We ran HSE on Zr3PtPd2Al3 (space group P-62m) and found that its density of states within about 0.2 eV of the Fermi energy is 0.493 states/eV per atom. We ran SG4 on a freestanding sheet of rhombohedral Pt3CoSe8 (space group R-3m) (1 ML) and found that its density of states within about 0.2 eV of the Fermi energy is 0.823 states/eV per atom. We ran r²SCAN on tetragonal Ga2WHf2 (space group P4/mbm) and found that its density of states within about 0.2 eV of the Fermi energy is 0.465 states/eV per atom. When a (0001) slab of D019 SnTi3 (space group P63/mmc) (4.7 Å thick layer) is calculated with GGA-PBEsol, the density of states within about 0.2 eV of the Fermi energy is 1.957 states/eV per atom.